We ran py-sc-fermi, on r2SCAN's energies with HSE06's band edges on ZnLa₂BaO₅ (space group I4/mcm, #140) (remark: or less) and found that its log10 of the free holes per cm³ at 700 K is 12.6.
We ran py-sc-fermi, on r2SCAN's energies with HSE06's band edges on MgZnS2 (space group Pna21) (put: acceptor, on: anion, density: 19, kelvin: 700, level: hse06-edges) and found that its log10 of the free holes per cm³ at 700 K is 11.4 and its Fermi level at 700 K, above the valence-band top is 1.29 eV.
We ran py-sc-fermi, on r2SCAN's energies with HSE06's band edges on HgMgSe₂ (space group I4̄2d, #122) (put: acceptor, on: anion, density: 20, kelvin: 700, level: hse06-edges) and found that its log10 of the free holes per cm³ at 700 K is 13.1 and its Fermi level at 700 K, above the valence-band top is 1.00 eV.
When Al₂Zn₂S₅ (space group P2₁, #4) is calculated with py-sc-fermi, on r2SCAN's energies with HSE06's band edges (remark: or less), the log10 of the free holes per cm³ at 700 K is 8.6.
When scheelite SrWO4 (space group I41/a) (put: K, on: Sr, density: 19, kelvin: 700, level: hse06-edges) is calculated with py-sc-fermi, on r2SCAN's energies with HSE06's band edges, the log10 of the free holes per cm³ at 700 K is 10.9 and the Fermi level at 700 K, above the valence-band top is 1.43 eV.